At the ωB97M(2)//PBE0-D3(BJ) level, the gas-phase reaction PH2(OtBu) → PH + tBuOH (remark: not checked against measurements; the products need a change of spin) shows a ΔH‡_298K for a single step of 258.7 kJ/mol.
At the r²SCAN-D4//PBE0-D3(BJ) level, the gas-phase reaction GeH3(iBu) → GeH2 + isobutane (remark: the same calculation in ωB97M-V missed its lab check) shows a ΔH‡_298K for a single step of 224.1 kJ/mol.
According to PBE0-D3(BJ), the gas-phase reaction PtHMe(cod) → Pt(cod) + CH4 (cod: 1,5-cyclooctadiene) (remark: not checked against measurements; the saddle lies below the separated products) has a ΔH‡_298K for a single step of 111.9 kJ/mol and a ΔS^‡ for one step at 298 K, 1 bar of 15 J/(mol K).
At the PW6B95-D3(BJ)//ωB97X-D3(BJ) level, the gas-phase abstraction MoOCl4 + H → MoOCl3 + HCl (remark: the same calculation in ωB97M-V missed its lab check on activation energies) shows an enthalpy barrier at 298 K with respect to the free reactants on the doublet potential energy surface of -6.2 kJ/mol.
At the CCSD(T)//PBE0-D3(BJ) level, the gas-phase reaction TeH(NCO) → Te + HNCO (remark: not checked against measurements; the products need a change of spin) shows a ΔH‡_298K for a single step of 166.8 kJ/mol.
According to r²SCAN-D4//PBE0-D3(BJ), the gas-phase reaction Al(EtCp) → Al(CH3) + cyclo[C(CH2)CHCHCHCH] (remark: the same calculation in ωB97M-V missed its lab check on main-group barriers; the saddle lies below the separated products) has an activation enthalpy ΔH‡ at 298 K, one step of 234.3 kJ/mol.
At the PBE0-D3(BJ) level, the gas-phase reaction ZnCl(OMe) → ZnHCl + HCHO (remark: not checked against measurements) shows a ΔH‡_298K for a single step of 152.9 kJ/mol and a ΔS^‡ for one step at 298 K, 1 bar of -9 J/(mol K).
At the r²SCAN-D4//ωB97X-D3(BJ) level, the gas-phase reaction Ti(N(CH3)2)4 + SiH(NH2)3 → TiH(N(CH3)2)3 + Si(NH2)3(N(CH3)2) (second reactant: a molecular model of a hydride on nitride; surface modeled: silicon nitride) (remark: not checked against measurements) shows an activation enthalpy ΔH‡ at 298 K for the singlet pathway from isolated reactants of 52.8 kJ/mol.
According to ωB97M(2)//PBE0-D3(BJ), the gas-phase reaction Sb(NiPr2)3 → SbH(NiPr2)2 + iPrN=CMe2 (remark: not checked against measurements) has a ΔH‡_298K for a single step of 225.1 kJ/mol.
At the ωB97M(2)//PBE0-D3(BJ) level, the gas-phase reaction Ge(OiPr)4 → Ge(OH)(OiPr)3 + propene (remark: not checked against measurements) shows a ΔH‡_298K for a single step of 244.2 kJ/mol.
At the CCSD(T)//PBE0-D3(BJ) level, the gas-phase reaction Pd(dmap)2 + H2O → Pd(OH)(dmap) + Hdmap (dmap: 1-dimethylamino-2-propoxo) (remark: not checked against measurements; the saddle lies below the separated products; the barrier from the reactants' complex may be much higher) shows a one-step activation enthalpy at 298 K relative to the separated reactants of 61.9 kJ/mol.
According to r²SCAN-D4//PBE0-D3(BJ), the gas-phase reaction Zn(NiPr2)2 → ZnH(NiPr2) + iPrN=CMe2 (remark: not checked against measurements) has a ΔH‡_298K for a single step of 156.8 kJ/mol.
According to PBE0-D3(BJ)//ωB97M-V, the gas-phase reaction Ge(acac)2 + H2O → Ge(OH)(acac) + Hacac (acac: acetylacetonato) (remark: not checked against measurements; the barrier from the reactants' complex may be much higher) has a one-step activation enthalpy at 298 K relative to the separated reactants of 23.0 kJ/mol.
According to CCSD(T)//PBE0-D3(BJ), the gas-phase reaction InH2(OMe) → InH + MeOH (remark: not checked against measurements) has a ΔH‡_298K for a single step of 176.7 kJ/mol.
According to PBE0-D3(BJ)//ωB97X-D3(BJ), the gas-phase reaction between B(CH3)3 and atomic H yielding B(CH2)(CH3)2 and H2 by abstraction (remark: the same calculation in ωB97M-V missed its lab check on activation energies) has an enthalpy barrier at 298 K with respect to the free reactants on the doublet potential energy surface of 11.3 kJ/mol.
At the rev-vdW-DF2//PBE0-D3(BJ) level, the gas-phase reaction Co(EtCp)2 → Co + [CH3][CH2][C]1[CH][CH][CH]([CH]2[CH][CH][CH][C]2[CH2][CH3])[CH]1 (remark: the same calculation in ωB97M-V missed its lab check on main-group barriers; the saddle lies below the separated products; a ground state's spin is unsure; a bond opens before this saddle, over an unknown barrier; the products need a change of spin) shows an activation enthalpy ΔH‡ at 298 K, one step of 255.0 kJ/mol.